First-principles data

PET-MAD-S 1.6 (machine-learned potential) gives BaSrTi2O6 (space group Cm) (+0.5% uniaxial strain along [100]) a volume per atom of 13 A^3/atom.
MACE-MPA-0 (machine-learned potential) predicts that CdGa2Bi2 (space group Cmmm, no. 65) has a formation energy from the elements of 0.1 eV per atom.